Calculated properties

According to PBE, Sr$_{2}$Ba$_{2}$IrRhO$_{8}$ (Amm2) (remark: doubtful: it includes the strain energy of another functional's geometry) has a ΔH$_{mix}$ relative to SrBaRhO$_{4}$ (I4mm) and SrBaIrO$_{4}$ (I4mm) of -10.29 meV/atom.
According to HSEsol, a Si atom occupying a Ga lattice site in a sheet of GaAlTe$_{2}$ (biaxially strained in plane by -0.8%, doped at 1 in 9) (remark: doubtful) has a net spin magnetic moment per cell of 1 μ_B.
According to PBE, a neutral vacancy on the In sublattice (site 3 of 3) in In$_{3}$AlO$_{6}$ (R3) (40-atom simulation cell) has a net spin magnetic moment per cell of 3 μ_B and a largest on-site spin moment of 0.382 μ_B.
In the lab, bulk SnO2 (rutile, P42/mnm) shows a band gap of 3.7 eV (0 K). According to HSE06@PBE, the (0001) surface plane of tin(IV) oxide (P3$_{2}$21) (d$_{slab}$ = 6.4 Å) has a calculated energy gap of 2.91 eV.